Computed values

r2SCAN+rVV10 with independent particles and HSE06's gap, at 589 nm run on Cu₂B₂SeS₃ in C2, gap: HSE06, wavelength: 589, thickness: 500 finished: refractive index at 589 nm (for photon energies below the direct gap) = 2.90, Δn at 589 nm (for hν < direct E_g) = 0.088